Formula, Space group, Method, Remark, Result
CoCuAl₃, R3m, EAM (force field), -, Hill shear modulus 34.27 GPa; Young's modulus (Voigt–Reuss–Hill average) 90.61 GPa; stiffness matrix element C11 143.8 GPa; stiffness matrix element C12 67.10 GPa; stiffness matrix element C13 56.37 GPa; stiffness matrix element C33 120.8 GPa
RuNbO₄, I4₁md, PBEsol, doubtful, Hill shear modulus 103.2 GPa; Young's modulus (Voigt–Reuss–Hill average) 272.8 GPa; stiffness matrix element C11 558.8 GPa; stiffness matrix element C12 48.78 GPa; stiffness matrix element C13 179.9 GPa; stiffness matrix element C33 365.4 GPa
ordered Na₀.₁₂₅Li₀.₈₇₅, Im3̄m, PET-OMat-S (machine-learned potential), -, Hill shear modulus 4.15 GPa; Young's modulus (Voigt–Reuss–Hill average) 11.17 GPa; stiffness matrix element C11 13.39 GPa; stiffness matrix element C12 11.60 GPa; stiffness matrix element C44 9.93 GPa; maximum zone-centre vibrational frequency of the computational cell 299.6 cm⁻¹
ScHfNi, Pnma, PET-OMat-S (machine-learned potential), -, Hill shear modulus 37.22 GPa; Young's modulus (Voigt–Reuss–Hill average) 98.99 GPa; polycrystalline Poisson's ratio ν (Hill average) 0.330; longitudinal sound speed in the polycrystalline material 4.186 km/s; S-wave velocity of the polycrystalline material 2.109 km/s; elastic-constant Debye temperature TD 265.4 K
Co₅Cu₂, P3m1, EAM (force field), -, Hill shear modulus 62.53 GPa; Young's modulus (Voigt–Reuss–Hill average) 166.0 GPa; stiffness matrix element C11 247.3 GPa; stiffness matrix element C12 136.7 GPa; stiffness matrix element C13 93.07 GPa; stiffness matrix element C33 302.7 GPa
Ni3PdGe4, Cc, MACE-MPA-0 (machine-learned potential), -, Hill shear modulus 46.40 GPa; Young's modulus (Voigt–Reuss–Hill average) 123.4 GPa; maximum zone-centre vibrational frequency of the computational cell 246.2 cm⁻¹; alloy formation enthalpy from the Pnma parent compounds NiGe and PdGe 24.85 meV atom⁻¹; polycrystalline Poisson's ratio ν (Hill average) 0.330; longitudinal sound speed in the polycrystalline material 4.716 km/s
AgCu₃, P4/nmm, PET-OMAD-S (machine-learned potential), -, Hill shear modulus 32.12 GPa; Young's modulus (Voigt–Reuss–Hill average) 89.53 GPa; stiffness matrix element C11 184.5 GPa; stiffness matrix element C12 102.5 GPa; stiffness matrix element C13 137.8 GPa; stiffness matrix element C33 141.9 GPa
ordered LiBa₀.₅Sr₀.₂₅Ca₀.₂₅Bi, C2/m, PET-OMat-S (machine-learned potential), -, Hill shear modulus 21.31 GPa; Young's modulus (Voigt–Reuss–Hill average) 50.98 GPa; maximum zone-centre vibrational frequency of the computational cell 342.1 cm⁻¹; alloy formation enthalpy from the P3̄m1 parent compounds Li₂BaSrBi₂ and Li₂BaCaBi₂ 4.865 meV atom⁻¹; polycrystalline Poisson's ratio ν (Hill average) 0.196; longitudinal sound speed in the polycrystalline material 3.148 km/s
CsTiTe₂, C2/c, r2SCAN, -, Hill shear modulus 5.79 GPa; Young's modulus (Voigt–Reuss–Hill average) 15.01 GPa; highest spin moment of any atom 0.969 Bohr magnetons; polycrystalline Poisson's ratio ν (Hill average) 0.296; longitudinal sound speed in the polycrystalline material 2.174 km/s; S-wave velocity of the polycrystalline material 1.171 km/s
URe₃O₁₂, Im3̄m, MACE-MPA-0 (machine-learned potential), -, Hill shear modulus 77.03 GPa; Young's modulus (Voigt–Reuss–Hill average) 202.7 GPa; maximum zone-centre vibrational frequency of the computational cell 941.1 cm⁻¹; polycrystalline Poisson's ratio ν (Hill average) 0.315; longitudinal sound speed in the polycrystalline material 6.430 km/s; S-wave velocity of the polycrystalline material 3.339 km/s
Cs₄Cu₃AgO₄, Fmm2, MACE-MPA-0 (machine-learned potential), -, Hill shear modulus 8.29 GPa; Young's modulus (Voigt–Reuss–Hill average) 22.22 GPa; maximum zone-centre vibrational frequency of the computational cell 574.2 cm⁻¹; alloy formation enthalpy from the I4/mmm parent compounds CsAgO and CsCuO -3.521 meV atom⁻¹; polycrystalline Poisson's ratio ν (Hill average) 0.340; longitudinal sound speed in the polycrystalline material 2.695 km/s
In₄As₃PS₈Se₈, C2, PET-OMat-S+D3(BJ) (machine-learned potential), -, Hill shear modulus 10.19 GPa; Young's modulus (Voigt–Reuss–Hill average) 26.30 GPa; maximum zone-centre vibrational frequency of the computational cell 530.5 cm⁻¹; alloy formation enthalpy from the C2 parent compounds InPS₂Se₂ and InAsS₂Se₂ 0.360 meV atom⁻¹; polycrystalline Poisson's ratio ν (Hill average) 0.290; longitudinal sound speed in the polycrystalline material 2.852 km/s
NbRuGe, P6̄m2, PET-MAD-S 1.6 (machine-learned potential), -, Hill shear modulus 62.22 GPa; Young's modulus (Voigt–Reuss–Hill average) 168.3 GPa; stiffness matrix element C11 315.4 GPa; stiffness matrix element C12 202.2 GPa; stiffness matrix element C13 91.89 GPa; stiffness matrix element C33 319.1 GPa
MgIn₂SeSTe₂, P1, PBEsol, -, Hill shear modulus 13.81 GPa; Young's modulus (Voigt–Reuss–Hill average) 35.48 GPa; maximum zone-centre vibrational frequency of the computational cell 312.9 cm⁻¹; alloy formation enthalpy from the C2 parent compounds MgIn₂Se₂Te₂ and MgIn₂S₂Te₂ 0.251 meV atom⁻¹; polycrystalline Poisson's ratio ν (Hill average) 0.284; longitudinal sound speed in the polycrystalline material 3.085 km/s
Y₃Pd₂Mg, P4/mmm, SevenNet-l3i5 (machine-learned potential), -, Hill shear modulus 16.01 GPa; Young's modulus (Voigt–Reuss–Hill average) 44.18 GPa; stiffness matrix element C11 95.49 GPa; stiffness matrix element C12 54.75 GPa; stiffness matrix element C13 48.76 GPa; stiffness matrix element C33 67.29 GPa
Pd2Cu7Al3, Imm2, PET-OMat-S (machine-learned potential), -, Hill shear modulus 44.64 GPa; Young's modulus (Voigt–Reuss–Hill average) 121.2 GPa; maximum zone-centre vibrational frequency of the computational cell 288.4 cm⁻¹; polycrystalline Poisson's ratio ν (Hill average) 0.357; longitudinal sound speed in the polycrystalline material 5.055 km/s; S-wave velocity of the polycrystalline material 2.381 km/s